Simulation summary

HfZrO4 (Pmmn) was studied in LDA (remark: doubtful: it includes the strain energy of another functional's geometry), where its formation energy from the elements equals -3.84 eV atom⁻¹. Within GGA-PBE, Hf1 O8 Sn1 Zr2 (P-42m) is found to have a formation energy from the elements of -2.97 eV atom⁻¹.